Simulation summary

Formula & Case & Theory & Remark & Dopant or impurity segregation energy, bulk Ru substitutional site as zero (negative if trapped) [eV] \\
\hline
hcp-Ru STGB (10-12)[1-210] with F solute & substituting on the most compressed Ru site, one solute atom per 0.69 nm² & r²SCAN & this method missed its lab check & -1.14 \\